Computed values

When tetragonal Cu6MgSi2 (space group P4/mmm, no. 123) is calculated with r2SCAN meta-GGA, the CIELAB lightness L* is 80, the CIELAB a* is 4, the CIELAB b* is 3 and the CIELAB chroma C* is 5.

We ran r2SCAN meta-GGA on rhombohedral CoNi2Pd (space group R3m, no. 160) and found that its CIELAB lightness L* is 88, its CIELAB a* is 0.00, its CIELAB b* is 2 and its CIELAB chroma C* is 2.

When orthorhombic BaRhSn4 (space group Cmcm, no. 63) is calculated with r2SCAN meta-GGA, the CIELAB lightness L* is 82, the CIELAB a* is 0.00, the CIELAB b* is 3 and the CIELAB chroma C* is 3.

We ran r2SCAN meta-GGA on orthorhombic AsCoNi (space group Pnma, no. 62) and found that its CIELAB lightness L* is 79, its CIELAB a* is -2, its CIELAB b* is 8 and its CIELAB chroma C* is 8.

When tetragonal AlCaNiSi2 (space group I-4m2, no. 119) is calculated with r2SCAN meta-GGA, the CIELAB lightness L* is 73, the CIELAB a* is 0.00, the CIELAB b* is 1 and the CIELAB chroma C* is 1.

We ran r2SCAN meta-GGA on tetragonal BaGa2MgRu (space group P4/mmm, no. 123) and found that its CIELAB lightness L* is 69, its CIELAB a* is 0.00, its CIELAB b* is -4 and its CIELAB chroma C* is 4.

We ran r2SCAN meta-GGA on ScMgInGa (space group Pmmm) and found that its CIELAB lightness L* is 84, its CIELAB a* is -2, its CIELAB b* is 3 and its CIELAB chroma C* is 4.

We ran r2SCAN meta-GGA on orthorhombic Ca3CuPt3 (space group Cmcm, no. 63) and found that its CIELAB lightness L* is 73, its CIELAB a* is 5, its CIELAB b* is 3 and its CIELAB chroma C* is 6.

When tetragonal AgGa2PtSr (space group P4/nmm, no. 129) is calculated with r2SCAN meta-GGA, the CIELAB lightness L* is 85, the CIELAB a* is 1, the CIELAB b* is 1 and the CIELAB chroma C* is 2.

When tetragonal Ga2MnRh (space group P4/mmm, no. 123) is calculated with r2SCAN meta-GGA, the CIELAB lightness L* is 79, the CIELAB a* is 0.00, the CIELAB b* is -1 and the CIELAB chroma C* is 1.

When NiPt3Ge4 (space group Pm) is calculated with r2SCAN meta-GGA, the CIELAB lightness L* is 78, the CIELAB a* is -2, the CIELAB b* is 2 and the CIELAB chroma C* is 3.

When tetragonal CaPd2Sn2 (space group P4/nmm, no. 129) is calculated with r2SCAN meta-GGA, the CIELAB lightness L* is 86, the CIELAB a* is -2, the CIELAB b* is 19 and the CIELAB chroma C* is 19.

When trigonal MgSc2Zr2 (space group P-3m1, no. 164) is calculated with r2SCAN meta-GGA, the CIELAB lightness L* is 81, the CIELAB a* is -1, the CIELAB b* is -2 and the CIELAB chroma C* is 3.

When tetragonal GaS4Y5 (space group I4/m, no. 87) is calculated with r2SCAN meta-GGA, the CIELAB lightness L* is 67, the CIELAB a* is 3, the CIELAB b* is 7 and the CIELAB chroma C* is 8.

We ran r2SCAN meta-GGA on orthorhombic PdRhZr4 (space group Cmmm, no. 65) and found that its CIELAB lightness L* is 82, its CIELAB a* is 0.00, its CIELAB b* is 4 and its CIELAB chroma C* is 4.

When orthorhombic ordered In0.2Ga0.8 (space group Fmmm, no. 69) is calculated with r2SCAN meta-GGA, the CIELAB lightness L* is 97, the CIELAB a* is 0.00, the CIELAB b* is 0.00 and the CIELAB chroma C* is 0.00.

When cubic AgGaScY (space group F-43m, no. 216) is calculated with r2SCAN meta-GGA, the CIELAB lightness L* is 72, the CIELAB a* is 4, the CIELAB b* is 2 and the CIELAB chroma C* is 4.

We ran r2SCAN meta-GGA on orthorhombic IrNbPtRh (space group Pmmm, no. 47) and found that its CIELAB lightness L* is 84, its CIELAB a* is 0.00, its CIELAB b* is -1 and its CIELAB chroma C* is 1.

We ran r2SCAN meta-GGA on trigonal ordered Ba0.5Sr0.5AlGe (space group P-3m1, no. 164) and found that its CIELAB lightness L* is 70, its CIELAB a* is -4, its CIELAB b* is 1 and its CIELAB chroma C* is 4.

When orthorhombic IrSr3 (space group Cmcm, no. 63) is calculated with r2SCAN+rVV10, the CIELAB lightness L* is 75, the CIELAB a* is 0.00, the CIELAB b* is 5 and the CIELAB chroma C* is 5.

We ran r2SCAN meta-GGA on orthorhombic Ag3Al (space group Imm2, no. 44) and found that its CIELAB lightness L* is 84, its CIELAB a* is 8, its CIELAB b* is 1 and its CIELAB chroma C* is 8.

When tetragonal As2CuZr (space group P4/nmm, no. 129) is calculated with r2SCAN meta-GGA, the CIELAB lightness L* is 78, the CIELAB a* is 1, the CIELAB b* is 7 and the CIELAB chroma C* is 7.

We ran r2SCAN meta-GGA on ScTiIr (space group Pnma) and found that its CIELAB lightness L* is 72, its CIELAB a* is 7, its CIELAB b* is -3 and its CIELAB chroma C* is 7.

When rhombohedral AlCuSc4Zn2 (space group R-3m, no. 166) is calculated with r2SCAN meta-GGA, the CIELAB lightness L* is 76, the CIELAB a* is 1, the CIELAB b* is 2 and the CIELAB chroma C* is 3.